{"compound": "ZnHPO4·H2O", "space_group": "P-1", "method": "the Bethe-Salpeter equation for an X-ray absorption spectrum (on r2SCAN's bands)", "remark": "at one of O's 15 sites", "Bethe–Salpeter O 1s photoabsorption cross section at the lowest-energy peak [Mb]": 2.80}
{"compound": "Ba2ZnO3", "space_group": "C2/c", "method": "the Bethe-Salpeter equation for an X-ray absorption spectrum (on r2SCAN's bands)", "remark": "at one of O's 4 sites", "Bethe–Salpeter O 1s photoabsorption cross section at the lowest-energy peak [Mb]": 1.75}
{"compound": "Ba5OS4", "space_group": "R-3m", "method": "the Bethe-Salpeter equation for an X-ray absorption spectrum (on r2SCAN's bands)", "Bethe–Salpeter O 1s photoabsorption cross section at the lowest-energy peak [Mb]": 1.72}
{"compound": "Sr3Ge2O7", "space_group": "I4/mmm", "system": "element: O, site: O1", "method": "the Bethe-Salpeter equation for an X-ray absorption spectrum (on r2SCAN's bands)", "remark": "at one of O's 3 sites", "Bethe–Salpeter O 1s photoabsorption cross section at the lowest-energy peak [Mb]": 1.61}
{"compound": "La2SiO5", "space_group": "C2/c", "method": "the Bethe-Salpeter equation for an X-ray absorption spectrum (on r2SCAN's bands)", "remark": "at one of O's 5 sites", "Bethe–Salpeter O 1s photoabsorption cross section at the lowest-energy peak [Mb]": 2.13}
{"compound": "orthorhombic perovskite CaHfO3", "method": "the Bethe-Salpeter equation for an X-ray absorption spectrum (on r2SCAN's bands)", "remark": "at one of O's 2 sites", "Bethe–Salpeter O 1s photoabsorption cross section at the lowest-energy peak [Mb]": 2.45}
{"compound": "Ba2CuO2I", "space_group": "P2_1/m", "method": "the Bethe-Salpeter equation for an X-ray absorption spectrum (on r2SCAN's bands)", "remark": "at one of O's 4 sites", "Bethe–Salpeter O 1s photoabsorption cross section at the lowest-energy peak [Mb]": 2.25}
{"compound": "La2Pd2O7", "space_group": "Fd-3m", "method": "the Bethe-Salpeter equation for an X-ray absorption spectrum (on r2SCAN's bands)", "remark": "at one of O's 2 sites", "Bethe–Salpeter O 1s photoabsorption cross section at the lowest-energy peak [Mb]": 2.68}
{"compound": "Mg3CdO4", "space_group": "Pmn21", "method": "the Bethe-Salpeter equation for an X-ray absorption spectrum (on r2SCAN's bands)", "remark": "at one of O's 3 sites", "Bethe–Salpeter O 1s photoabsorption cross section at the lowest-energy peak [Mb]": 0.85}
{"compound": "CaCu2O2", "space_group": "I4_1/amd", "method": "the Bethe-Salpeter equation for an X-ray absorption spectrum (on r2SCAN's bands)", "Bethe–Salpeter O 1s photoabsorption cross section at the lowest-energy peak [Mb]": 2.43}
{"compound": "ordered Sn0.5Ge0.5O2", "space_group": "P2/c", "method": "the Bethe-Salpeter equation for an X-ray absorption spectrum (on r2SCAN's bands)", "remark": "at one of O's 2 sites", "Bethe–Salpeter O 1s photoabsorption cross section at the lowest-energy peak [Mb]": 1.80}
{"compound": "LuBiO3", "space_group": "R3c", "method": "the Bethe-Salpeter equation for an X-ray absorption spectrum (on r2SCAN's bands)", "Bethe–Salpeter O 1s photoabsorption cross section at the lowest-energy peak [Mb]": 2.43}
{"compound": "α-GaPO4", "space_group": "P3121", "method": "the Bethe-Salpeter equation for an X-ray absorption spectrum (on r2SCAN's bands)", "remark": "at one of O's 2 sites", "Bethe–Salpeter O 1s photoabsorption cross section at the lowest-energy peak [Mb]": 0.72}
{"compound": "Sr14Nb6O29", "space_group": "P1", "method": "the Bethe-Salpeter equation for an X-ray absorption spectrum (on r2SCAN's bands)", "Bethe–Salpeter O 1s photoabsorption cross section at the lowest-energy peak [Mb]": 1.39}
{"compound": "Ho2O3", "space_group": "C2/m", "method": "the Bethe-Salpeter equation for an X-ray absorption spectrum (on r2SCAN's bands)", "remark": "at one of O's 5 sites", "Bethe–Salpeter O 1s photoabsorption cross section at the lowest-energy peak [Mb]": 1.82}
{"compound": "orthorhombic Ag2SO4", "method": "the Bethe-Salpeter equation for an X-ray absorption spectrum (on r2SCAN's bands)", "Bethe–Salpeter O 1s photoabsorption cross section at the lowest-energy peak [Mb]": 2.91}
{"compound": "Dy3BiO4Cl4", "space_group": "P4mm", "method": "the Bethe-Salpeter equation for an X-ray absorption spectrum (on r2SCAN's bands)", "Bethe–Salpeter O 1s photoabsorption cross section at the lowest-energy peak [Mb]": 1.96}
{"compound": "LiAlAs2O7", "space_group": "C2", "method": "the Bethe-Salpeter equation for an X-ray absorption spectrum (on r2SCAN's bands)", "remark": "at one of O's 4 sites", "Bethe–Salpeter O 1s photoabsorption cross section at the lowest-energy peak [Mb]": 2.49}
{"compound": "DyTiSbO6", "space_group": "P312", "method": "the Bethe-Salpeter equation for an X-ray absorption spectrum (on r2SCAN's bands)", "Bethe–Salpeter O 1s photoabsorption cross section at the lowest-energy peak [Mb]": 0.82}
{"compound": "zircon-type TmPO4", "method": "the Bethe-Salpeter equation for an X-ray absorption spectrum (on r2SCAN's bands)", "Bethe–Salpeter O 1s photoabsorption cross section at the lowest-energy peak [Mb]": 2.62}
{"compound": "Li2Ta4O11", "space_group": "R-3c", "method": "the Bethe-Salpeter equation for an X-ray absorption spectrum (on r2SCAN's bands)", "remark": "at one of O's 3 sites", "Bethe–Salpeter O 1s photoabsorption cross section at the lowest-energy peak [Mb]": 2.20}
{"compound": "Bi2SiO5", "space_group": "Cmc2_1", "method": "the Bethe-Salpeter equation for an X-ray absorption spectrum (on r2SCAN's bands)", "remark": "at one of O's 3 sites", "Bethe–Salpeter O 1s photoabsorption cross section at the lowest-energy peak [Mb]": 1.67}
{"compound": "Nd4Cu2O7", "space_group": "C2/m", "method": "the Bethe-Salpeter equation for an X-ray absorption spectrum (on r2SCAN's bands)", "remark": "at one of O's 4 sites", "Bethe–Salpeter O 1s photoabsorption cross section at the lowest-energy peak [Mb]": 2.05}
{"compound": "alpha-SrSiO3", "method": "the Bethe-Salpeter equation for an X-ray absorption spectrum (on r2SCAN's bands)", "remark": "at one of O's 5 sites", "Bethe–Salpeter O 1s photoabsorption cross section at the lowest-energy peak [Mb]": 2.22}